First-principles data

[rev-vdW-DF2] ordered W0.5Mo0.5S2 in P-6m2, no. 187, under uniaxial strain of -3% in the [11-20] direction, other dimensions fixed: E(ε) − E(0) = 12.76 meV atom⁻¹, uniaxial normal stress (compression negative) = -7.854 GPa
[PET-OMat-S (machine-learned potential)] Cd3In2GaP3Se3 in Cm, no. 8, +1.6% equibiaxial strain in (010), other strain components zero: E(ε) − E(0) = 5.318 meV atom⁻¹, average in-plane stress (tensile positive) = 1.894 GPa
[DFT-r2SCAN] Pb4CdSTe4 in R-3m, +1% uniaxial strain along [1-100]: E(ε) − E(0) = 0.441 meV atom⁻¹, uniaxial normal stress (compression negative) = 0.438 GPa
[PET-OMat-S (machine-learned potential)] BaSr3SbBr5 in Imm2, no. 44, -2.4% isotropic strain within the (010) plane: E(ε) − E(0) = 6.788 meV atom⁻¹, average in-plane stress (tensile positive) = -1.213 GPa
[r2SCAN+rVV10] MnCuZn6 in P4/mmm, no. 123, +1% isotropic strain within the (001) plane (remark: doubtful): E(ε) − E(0) = 0.701 meV atom⁻¹
[DFT-PBEsol] M-type lutetium orthotantalate, uniaxial [001] strain of -1%: E(ε) − E(0) = 1.061 meV atom⁻¹, uniaxial normal stress (compression negative) = -2.886 GPa
[DFT-PBEsol] rock-salt ZnO in Fm-3m, +0.75% uniaxial strain along [001]: E(ε) − E(0) = 0.146 meV atom⁻¹, uniaxial normal stress (compression negative) = 1.032 GPa
[DFT-PBEsol] MgInBr2Cl in P4/mmm, +3% uniaxial strain along [110]: E(ε) − E(0) = 2.661 meV atom⁻¹, uniaxial normal stress (compression negative) = 1.078 GPa
[DFT-r2SCAN] InAl2NP2 in Imm2, -1.5% biaxial strain in the (001) plane: E(ε) − E(0) = 3.782 meV atom⁻¹, average in-plane stress (tensile positive) = -2.195 GPa
[DFT-r2SCAN] ordered Mg0.5Cd0.25Zn0.25O in R-3m, no. 166, under uniaxial strain of +3% in the [0001] direction, other dimensions fixed: E(ε) − E(0) = 8.888 meV atom⁻¹, uniaxial normal stress (compression negative) = 9.222 GPa
[PET-OMAD-S (machine-learned potential)] NaYAs2O7 in C2, no. 5, uniaxial [100] strain of -1%: E(ε) − E(0) = 0.364 meV atom⁻¹, uniaxial normal stress (compression negative) = -0.794 GPa
[optB88-vdW] double perovskite strontium aluminum tantalate in Fm-3m, no. 225, +3% isotropic strain within the (110) plane: E(ε) − E(0) = 23.69 meV atom⁻¹, average in-plane stress (tensile positive) = 10.03 GPa